Simulation summary

Task: estimate the ωB97M-V//ωB97X-D3(BJ) result for the gas-phase dissociative ionization e⁻ + n-Si4H10 → SiH3SiH2SiH2SiH2⁺ (rearranged) + H + 2 e⁻ (parent molecule: tetrasilane) (remark: not checked against measurements).
Answer: thermochemical threshold at 0 K 10.11 eV

Q: What does r²SCAN ΔSCF on r²SCAN+rVV10 geometries give for a Cl atom (in Cl3HTa; bonded to Ta; Cl-Ta 2.35 Å; one of 2 alike) of the adsorbed product of the step O-TaCl4* + SiH4 → O-TaHCl3* + SiH3Cl (earlier: TaCl5 binds at O-H and loses Cl as HCl) on α-cristobalite SiO$_2$ (101) with silanol number α$_{OH}$ = 4.9 nm⁻² (single silanols) (θ = 0.61 nm⁻²) (remark: not checked against measurements; the product may have lower forms)?
A: The shift in chlorine 2p3/2 binding energy from the average for nonequivalent chlorine atoms bonded to tantalum in TaCl$_5$ vapor is -1.07 eV, the initial-state part of the Cl 2p3/2 shift (relative to Cl bonded to Ta in gaseous TaCl5, the mean over its unlike such atoms) is -0.57 eV and the final-state (screening) part of the Cl 2p3/2 shift (relative to Cl bonded to Ta in gaseous TaCl5, the mean over its unlike such atoms) is -0.50 eV.

Task: estimate the ωB97M-V//ωB97X-D3(BJ) result for gaseous YCl2(OiPr) (name: dichloro(isopropoxo)yttrium) (remark: not checked against measurements).
Answer: vertical ionisation energy (VIE) 10.24 eV, adiabatic ionization energy 9.41 eV, electron affinity (vertical) 0.83 eV, adiabatic electron affinity EA_ad 1.00 eV and first VDE of the corresponding monoanion 1.21 eV

Q: What does rev-vdW-DF2 on r²SCAN+rVV10 geometries give for the reaction Zn-O + H2O → Zn-OH + H-O of one molecule with one Zn-O bond in glassy InGaZnO$_4$ (one reaction site chosen for a low transition state: 1.97 Å bond, attacked Zn 4-fold coordinated by O, leaving O linked to 2 Zn and 2 In, making angles of 84°, 113° and 166° with the bond) (remark: barely checked against measurements; a learned potential made the glass; other bonds change too; probably about 0.2 eV too low, to judge by coupled cluster on molecules; the search is unsure in glasses with a metal; the attacked bond doesn't fully break)?
A: The transition-state energy relative to the gas-phase molecule and pristine glass is 0.16 eV.